Simulation summary

| crystal | space group | case | functional | remark | result |
|---|---|---|---|---|---|
| LuRhGe | Pnma, orthorhombic | (1 0 1)-oriented surface | RPBE | - | adsorption energy of atomic hydrogen at the GGA-RPBE level -0.616 eV; energy of adsorption of CO (GGA-RPBE) -1.73 eV; relative adsorption energy Ead(H) − Ead(CO) at the RPBE level 1.12 eV |
| Hf2TiN3 | P6_3mc, hexagonal | - | r2SCAN | - | cell volume per atom 10.9 Å³ per atom |
| Sr2Pd6As | Immm | no spin | r2SCAN | - | formation energy -0.66 eV per atom |
| Ho3Ge4Si | P-62c, hexagonal | - | r2SCAN | 4f moments left out | net spin moment 0.00 μ_B/atom |